DFT results

When the barium strontium copper germanide BaSrCuGe (space group #160) is calculated with r2SCAN+rVV10, the intraband plasma frequency is 2.65 eV, the rms electron group velocity at EF is 3.76 ×10⁵ m/s, the figure of merit ρ0λ is 27.9 ×10⁻¹⁶ Ω m², the lowest free-carrier plasma energy is 1.44 eV, the maximum plasma energy ħω_p is 3.09 eV and the product of bulk resistivity and mean free path (ρ0λ) along the optimal axis is 21.3 ×10⁻¹⁶ Ω m².

When intermetallic BaSrPtAg (space group #38) is calculated with DFT (r2SCAN), the intraband plasma frequency is 3.61 eV, the rms electron group velocity at EF is 5.96 ×10⁵ m/s, the figure of merit ρ0λ is 23.4 ×10⁻¹⁶ Ω m², the lowest free-carrier plasma energy is 3.15 eV, the maximum plasma energy ħω_p is 4.17 eV and the product of bulk resistivity and mean free path (ρ0λ) along the optimal axis is 19.5 ×10⁻¹⁶ Ω m².

When Cu2PdS4Si (space group #121) is calculated with DFT (r2SCAN), the intraband plasma frequency is 1.88 eV, the rms electron group velocity at EF is 2.32 ×10⁵ m/s, the figure of merit ρ0λ is 37.1 ×10⁻¹⁶ Ω m², the lowest free-carrier plasma energy is 1.50 eV, the maximum plasma energy ħω_p is 2.04 eV and the product of bulk resistivity and mean free path (ρ0λ) along the optimal axis is 32.4 ×10⁻¹⁶ Ω m².

When the yttrium hafnium zirconium nitride Y3HfZr2N6 (space group #12) is calculated with DFT (r2SCAN), the intraband plasma frequency is 5.94 eV, the rms electron group velocity at EF is 8.82 ×10⁵ m/s, the figure of merit ρ0λ is 12.7 ×10⁻¹⁶ Ω m², the lowest free-carrier plasma energy is 5.77 eV, the maximum plasma energy ħω_p is 6.26 eV and the product of bulk resistivity and mean free path (ρ0λ) along the optimal axis is 11.7 ×10⁻¹⁶ Ω m².

We ran DFT (r2SCAN) on intermetallic Ti5Pd6Zn (space group #71) and found that its intraband plasma frequency is 2.64 eV, its rms electron group velocity at EF is 2.34 ×10⁵ m/s, its figure of merit ρ0λ is 19.0 ×10⁻¹⁶ Ω m², its lowest free-carrier plasma energy is 2.46 eV, its maximum plasma energy ħω_p is 2.73 eV and its product of bulk resistivity and mean free path (ρ0λ) along the optimal axis is 16.9 ×10⁻¹⁶ Ω m².

When intermetallic TmCr4Al8 (space group #139) is calculated with DFT (r2SCAN), the intraband plasma frequency is 2.17 eV, the rms electron group velocity at EF is 3.21 ×10⁵ m/s, the figure of merit ρ0λ is 35.6 ×10⁻¹⁶ Ω m², the lowest free-carrier plasma energy is 1.56 eV, the maximum plasma energy ħω_p is 2.42 eV and the product of bulk resistivity and mean free path (ρ0λ) along the optimal axis is 29.3 ×10⁻¹⁶ Ω m².

When the niobium iron boride Nb2FeB2 (space group #127) is calculated with DFT (r2SCAN), the intraband plasma frequency is 3.03 eV, the rms electron group velocity at EF is 3.47 ×10⁵ m/s, the figure of merit ρ0λ is 20.7 ×10⁻¹⁶ Ω m², the lowest free-carrier plasma energy is 2.95 eV, the maximum plasma energy ħω_p is 3.18 eV and the product of bulk resistivity and mean free path (ρ0λ) along the optimal axis is 19.4 ×10⁻¹⁶ Ω m².

We ran DFT (r2SCAN) on Sc2RuSn2 (space group C2/m) and found that its intraband plasma frequency is 2.70 eV, its rms electron group velocity at EF is 3.76 ×10⁵ m/s, its figure of merit ρ0λ is 27.7 ×10⁻¹⁶ Ω m², its lowest free-carrier plasma energy is 1.73 eV, its maximum plasma energy ħω_p is 3.79 eV and its product of bulk resistivity and mean free path (ρ0λ) along the optimal axis is 15.6 ×10⁻¹⁶ Ω m².

When rock-salt CdTe (space group Fm-3m) is calculated with r2SCAN+rVV10, the intraband plasma frequency is 3.33 eV, the rms electron group velocity at EF is 5.05 ×10⁵ m/s and the figure of merit ρ0λ is 26.8 ×10⁻¹⁶ Ω m².

When the barium iridium germanide BaIr4Ge6 (space group #121) is calculated with DFT (r2SCAN), the intraband plasma frequency is 2.83 eV, the rms electron group velocity at EF is 5.49 ×10⁵ m/s, the figure of merit ρ0λ is 36.4 ×10⁻¹⁶ Ω m², the lowest free-carrier plasma energy is 0.98 eV, the maximum plasma energy ħω_p is 3.39 eV and the product of bulk resistivity and mean free path (ρ0λ) along the optimal axis is 25.6 ×10⁻¹⁶ Ω m².

We ran DFT (r2SCAN) on Mn2Pt5Zn (space group Pbam) and found that its intraband plasma frequency is 3.86 eV, its rms electron group velocity at EF is 4.67 ×10⁵ m/s, its figure of merit ρ0λ is 17.0 ×10⁻¹⁶ Ω m², its lowest free-carrier plasma energy is 3.66 eV, its maximum plasma energy ħω_p is 4.16 eV and its product of bulk resistivity and mean free path (ρ0λ) along the optimal axis is 15.0 ×10⁻¹⁶ Ω m².

When intermetallic Ta14Al (space group #136) is calculated with DFT (r2SCAN), the intraband plasma frequency is 1.99 eV, the rms electron group velocity at EF is 2.04 ×10⁵ m/s, the figure of merit ρ0λ is 27.8 ×10⁻¹⁶ Ω m², the lowest free-carrier plasma energy is 1.99 eV, the maximum plasma energy ħω_p is 2.00 eV and the product of bulk resistivity and mean free path (ρ0λ) along the optimal axis is 26.8 ×10⁻¹⁶ Ω m².

When intermetallic Y2CuZn7 (space group #115) is calculated with DFT (r2SCAN), the intraband plasma frequency is 5.98 eV, the rms electron group velocity at EF is 6.74 ×10⁵ m/s, the figure of merit ρ0λ is 9.75 ×10⁻¹⁶ Ω m², the lowest free-carrier plasma energy is 5.40 eV, the maximum plasma energy ħω_p is 6.25 eV and the product of bulk resistivity and mean free path (ρ0λ) along the optimal axis is 8.60 ×10⁻¹⁶ Ω m².

When intermetallic Rh3PtSn2 (space group #26) is calculated with DFT (r2SCAN), the intraband plasma frequency is 2.77 eV, the rms electron group velocity at EF is 2.89 ×10⁵ m/s, the figure of merit ρ0λ is 21.1 ×10⁻¹⁶ Ω m², the lowest free-carrier plasma energy is 2.41 eV, the maximum plasma energy ħω_p is 3.30 eV and the product of bulk resistivity and mean free path (ρ0λ) along the optimal axis is 15.5 ×10⁻¹⁶ Ω m².

We ran DFT (r2SCAN) on the molybdenum manganese boride Mo3MnB3 (space group #63) and found that its intraband plasma frequency is 3.59 eV, its rms electron group velocity at EF is 3.54 ×10⁵ m/s, its figure of merit ρ0λ is 14.7 ×10⁻¹⁶ Ω m², its lowest free-carrier plasma energy is 3.43 eV, its maximum plasma energy ħω_p is 3.79 eV and its product of bulk resistivity and mean free path (ρ0λ) along the optimal axis is 12.9 ×10⁻¹⁶ Ω m².

When intermetallic SrPdIn (space group #12) is calculated with DFT (r2SCAN), the intraband plasma frequency is 4.07 eV, the rms electron group velocity at EF is 6.07 ×10⁵ m/s, the figure of merit ρ0λ is 19.9 ×10⁻¹⁶ Ω m², the lowest free-carrier plasma energy is 2.55 eV, the maximum plasma energy ħω_p is 5.23 eV and the product of bulk resistivity and mean free path (ρ0λ) along the optimal axis is 12.4 ×10⁻¹⁶ Ω m².